Computed values

* Sb2TeSe2 (space group No. 166), Te vacancy (V_Te), in the growth that favours it most: r2SCAN+rVV10 with HSE06 band edges (remark: further charges may be stable) formation energy E_f of the defect with charge +2 for a Fermi level at the top of the valence band 0.36 eV, formation energy E_f of the defect with charge 0 for a Fermi level at the top of the valence band 1.06 eV
* CdZnSe2 (space group No. 156), antisite Cd on the Zn sublattice (Cd_Zn), in the growth that favours it most: r2SCAN+rVV10 with HSE06 band edges (remark: Its formation energy is below zero at every Fermi level, so either the crystal takes up this defect in bulk, or a competing phase that would limit it isn't listed) formation energy E_f of the defect with charge 0 for a Fermi level at the top of the valence band -0.11 eV
* Ca2MgAs2 (space group Cmc21), Se on As's site, site 4a at 0 0.18 0.75, in the growth that favours it most: r2SCAN+rVV10 with HSE06 band edges formation energy E_f of the defect with charge +1 for a Fermi level at the top of the valence band -0.49 eV, formation energy E_f of the defect with charge 0 for a Fermi level at the top of the valence band 1.38 eV, formation energy E_f of the defect with charge -1 for a Fermi level at the top of the valence band 3.77 eV
* Sr6ScAl(BO3)6 (space group No. 148), La incorporated on the Sr sublattice (La_Sr), in the growth that favours it most: r2SCAN with HSE06 band edges (remark: further charges may be stable) formation energy E_f of the defect with charge +1 for a Fermi level at the top of the valence band -3.81 eV, formation energy E_f of the defect with charge 0 for a Fermi level at the top of the valence band 1.90 eV, formation energy E_f of the defect with charge -2 for a Fermi level at the top of the valence band 14.20 eV, formation energy E_f of the defect with charge -3 for a Fermi level at the top of the valence band 20.64 eV